| crystal | symmetry | functional | shear modulus of elasticity [GPa] | Young's modulus E [GPa] | Poisson coefficient | theoretical density [g/cm3] | bulk modulus −V(∂P/∂V) [GPa] | universal anisotropy index (5G_V/GR + KV/KR − 6) |
|---|---|---|---|---|---|---|---|---|
| Ba2PdO3 | Immm, #71 | r²SCAN | 47.1 | 122 | 0.29 | 6.78 | 94.9 | 0.56 |
| MnTi2O5 | Cmcm | r2SCAN+U | 66.0 | 176 | 0.34 | 4.04 | 178 | 0.21 |
| ordered WTe0.5S1.5 | P-6m2, #187 | r2SCAN+rVV10 | 39.5 | 96.1 | 0.22 | 8.28 | 40.6 | 5.3 |
| YRhAu2 | P4/mmm, #123 | r²SCAN | 47.1 | 127 | 0.35 | 13.4 | 142 | 1.5 |
| PdGeTe | Pca2_1, #29 | r²SCAN | 45.5 | 118 | 0.29 | 8.02 | 94.7 | 0.45 |
| Y2Zn3 | Cmcm, #63 | r²SCAN | 38.5 | 97.3 | 0.26 | 5.80 | 67.1 | 0.48 |
| C16H15 | P-1 | r2SCAN+rVV10 | 4.2 | 11.3 | 0.34 | 1.29 | 11.3 | 2.5 |
| Nb3As | P4_2/n, #86 | r²SCAN | 67.9 | 182 | 0.34 | 8.46 | 192 | 0.53 |